{"formula": "intermetallic Ta5Pt", "sg": "C2/m", "case": "biaxially strained by -0.75% in the (100) plane", "xc": "r²SCAN", "density of electronic states g(E) within roughly 0.2 eV on either side of the Fermi level [states/eV per atom]": 0.586, "energy difference ΔE with respect to the unstrained lattice [meV per atom]": 1.813, "direction-averaged in-plane stress σip (positive for tension) [GPa]": -2.314}
{"formula": "WP2", "sg": "Cmc21", "case": "+2% biaxial strain in the (001) plane, other dimensions held", "xc": "WC", "density of electronic states g(E) within roughly 0.2 eV on either side of the Fermi level [states/eV per atom]": 0.200}
{"formula": "intermetallic La3Al2", "sg": "Immm", "case": "in the La3In2 lattice", "xc": "LAK", "density of electronic states g(E) within roughly 0.2 eV on either side of the Fermi level [states/eV per atom]": 0.733}
{"formula": "L12 GaFe3", "case": "biaxially strained by -1% in the (001) plane", "xc": "HSE03", "density of electronic states g(E) within roughly 0.2 eV on either side of the Fermi level [states/eV per atom]": 0.413, "spin polarization P close to the Fermi level [%]": -36.76, "maximum local spin moment [μB]": 3.049, "energy difference ΔE with respect to the unstrained lattice [meV per atom]": -12.43, "direction-averaged in-plane stress σip (positive for tension) [GPa]": 3.082, "experiment": "unstrained GaFe3 (Fm-3m): ordered moment 1.5 μB (for Fe, 298 K, site A)"}
{"formula": "V2Sn", "sg": "I4/mmm", "case": "-2% biaxial strain in the (100) plane", "xc": "WC", "density of electronic states g(E) within roughly 0.2 eV on either side of the Fermi level [states/eV per atom]": 0.677, "mean magnitude of the group velocity on the Fermi surface [10⁵ m/s]": 3.181}
{"formula": "copper selenide CuSe", "sg": "Pmmn", "case": "in the CuTe lattice", "xc": "DFT-LDA", "density of electronic states g(E) within roughly 0.2 eV on either side of the Fermi level [states/eV per atom]": 0.681}
{"formula": "In4LaY", "sg": "F-43m", "xc": "GGA-PBEsol", "density of electronic states g(E) within roughly 0.2 eV on either side of the Fermi level [states/eV per atom]": 0.579, "polycrystalline shear modulus in the Voigt-Reuss-Hill approximation [GPa]": 35.02, "Young's modulus (Voigt–Reuss–Hill average) [GPa]": 89.08, "elastic modulus C11 [GPa]": 115.6, "elastic modulus C12 [GPa]": 39.82, "elastic modulus C44 [GPa]": 33.23}
{"formula": "YZnGa", "sg": "P63mc", "case": "at 4 GPa", "xc": "MS-B86bl", "density of electronic states g(E) within roughly 0.2 eV on either side of the Fermi level [states/eV per atom]": 0.173}